crystal & case & theory & remark & result \\
\hline
(001)-oriented tetragonal P4mm BaTiO3 sandwiched between SrO-terminated SrRuO3(001) (bottom) and Au(001) (top), with the electrodes shorted & 17 cation planes, TiO2-terminated, cubic perovskite SrRuO3 and fcc Au electrodes strained to the film, abrupt single-domain model, P down, away from the top interface & RPBE on r²SCAN+rVV10 geometries & the same calculation in HSE06 missed its lab check; sensitive to the k-mesh; a band edge is near the Fermi level in r2SCAN+rVV10, so carriers may spill into the film & electron barrier height for polarization directed away from the interface 0.11 eV; electron injection barrier at the electrode to which the polarization points 0.04 eV; Schottky barrier for holes ΦBp (P away from the contact) 1.80 eV; hole Schottky barrier height with polarization pointing toward the interface 1.87 eV \\
amorphous In-Ga oxide (In:Ga = 1:5) & Ga atom (bonded to 5 O at 1.84 to 2.10 Å), defect-free, quenched sample 6 & LAK on r²SCAN geometries & such values missed their lab check; a learned potential made the glass & quadrupole interaction constant C_Q of the ⁷¹Ga nucleus -14.5 MHz \\